Formula	Space group	System	Method	Remark	Result
Fe3B2 (iron boride)	P4/mbm	(101) slab, film thickness 7.5 Å	r²SCAN	-	DOS near E_F (about ±0.2 eV) 0.426 states/eV per atom; spin polarization near E_F -17.36 %; maximum site-projected spin moment 2.861 Bohr magnetons
W5Mo3	R32	(10-10) surface, 10.2 Å film	PBEsol	-	DOS near E_F (about ±0.2 eV) 0.869 states/eV per atom
LaIr2GeP	P4/nmm	-	r2SCAN+SOC	-	DOS near E_F (about ±0.2 eV) 0.440 states/eV per atom
ordered LaTe0.75S0.25 (11-20) surface	R-3m	film thickness 8.7 Å	r²SCAN	-	DOS near E_F (about ±0.2 eV) 0.710 states/eV per atom
VMoAs4	Cm	-	r2SCAN+SOC	-	DOS near E_F (about ±0.2 eV) 0.497 states/eV per atom
Sc5HfN4	C2/m	(100) surface, 6.7 Å film	SG4	-	DOS near E_F (about ±0.2 eV) 0.664 states/eV per atom
SrMg2PtIn intermetallic	I4mm	(100) slab, film thickness 10.9 Å	PBEsol	-	DOS near E_F (about ±0.2 eV) 0.557 states/eV per atom
La3Pd6Zn2Al intermetallic	-	slab cut parallel to the (10-10) plane, thickness t ≈ 10 Å (ordered-cell indices), Sc substitution at the outermost La sites	PBEsol	doubtful: the cells may differ in a second way, such as a distortion that only some of them made, so their differences needn't come from the stated change	DOS near E_F (about ±0.2 eV) 0.488 states/eV per atom
ScAuCuGa intermetallic	F-43m	(110) slab, film thickness 8.9 Å	r2SCAN+SOC	-	DOS near E_F (about ±0.2 eV) 0.417 states/eV per atom
LaScPd2Ga2 intermetallic	P-3m1	(10-10) slab, film thickness 7.7 Å	PBEsol	-	DOS near E_F (about ±0.2 eV) 0.843 states/eV per atom
BaBi3 intermetallic	Pm-3m	(311) slab, film thickness 9.1 Å	r2SCAN+SOC	doubtful	DOS near E_F (about ±0.2 eV) 0.439 states/eV per atom
C49-titanium disilicide	-	-	rev-vdW-DF2	-	DOS near E_F (about ±0.2 eV) 0.267 states/eV per atom
Ti2Ni3Cu3 intermetallic	R32	(10-10) slab, film thickness 7.8 Å	SOGGA	-	DOS near E_F (about ±0.2 eV) 0.713 states/eV per atom
Sc5Ni4Zn intermetallic	P4/mmm	(110) slab, film thickness 8.9 Å	LDA	-	DOS near E_F (about ±0.2 eV) 0.790 states/eV per atom
Sr3Cu2Sn4 intermetallic	C2/m	(001) slab, film thickness 9.1 Å	BEEF-vdW	-	DOS near E_F (about ±0.2 eV) 0.395 states/eV per atom
Au3GeSb (100) surface	P-1	film thickness 8.5 Å	PBEsol+D3(BJ)	-	DOS near E_F (about ±0.2 eV) 0.335 states/eV per atom
Ca3Pt2Au intermetallic	Cmmm	(100) slab, film thickness 7.4 Å	PBEsol	-	DOS near E_F (about ±0.2 eV) 0.338 states/eV per atom
ruthenium diboride (100) surface	Pmmn	film thickness 14.3 Å	PBEsol	-	DOS near E_F (about ±0.2 eV) 0.257 states/eV per atom
SrPtGe3 (strontium platinum germanide)	I4mm	(100) slab, film thickness 6.7 Å	PBEsol	doubtful	DOS near E_F (about ±0.2 eV) 0.486 states/eV per atom
TaSn	P213	(001) surface, 13.5 Å film	r2SCAN+SOC	-	DOS near E_F (about ±0.2 eV) 0.443 states/eV per atom
V10Mn intermetallic	C2/m	(100) slab, film thickness 6.9 Å	OFR2	-	DOS near E_F (about ±0.2 eV) 1.329 states/eV per atom
Ta6VFe	I4/mmm	(100) surface, 11.2 Å film	PBEsol	-	DOS near E_F (about ±0.2 eV) 1.088 states/eV per atom
YAgCu intermetallic	I4mm	-	HSE06	-	DOS near E_F (about ±0.2 eV) 0.326 states/eV per atom; Fermi velocity averaged over the Fermi surface 6.988 10⁵ m/s
Au6CuIn2 intermetallic	P42/mnm	(100) slab, film thickness 8.8 Å	AM05	-	DOS near E_F (about ±0.2 eV) 0.348 states/eV per atom
Y4N3 (yttrium nitride)	R-3m	-	PBEsol	-	DOS near E_F (about ±0.2 eV) 0.223 states/eV per atom
TiRhPtZn intermetallic	I-4m2	(100) slab, film thickness 4.0 Å	HISS	-	DOS near E_F (about ±0.2 eV) 0.499 states/eV per atom
InAu2Sb (indium gold antimonide)	R-3m	-	optB88-vdW	-	DOS near E_F (about ±0.2 eV) 0.452 states/eV per atom; Fermi velocity averaged over the Fermi surface 10.73 10⁵ m/s
Ti2Nb2CN3 (110) surface	P4/mmm	film thickness 4.3 Å	SOGGA	-	DOS near E_F (about ±0.2 eV) 0.616 states/eV per atom
niobium disulfide	P-6m2	ultrathin sheet, 1-layer	v2-sregTM	-	DOS near E_F (about ±0.2 eV) 0.947 states/eV per atom
VWMo2Si8 (vanadium tungsten molybdenum silicide)	Cmm2	(010) slab, film thickness 3.9 Å	PBEsol	-	DOS near E_F (about ±0.2 eV) 1.158 states/eV per atom
BaCa2Sn intermetallic	Cmcm	-	r²SCAN	-	DOS near E_F (about ±0.2 eV) 0.352 states/eV per atom
Ta3Mo intermetallic	C2/m	(100) slab, film thickness 4.6 Å	HSE06	doubtful	DOS near E_F (about ±0.2 eV) 1.169 states/eV per atom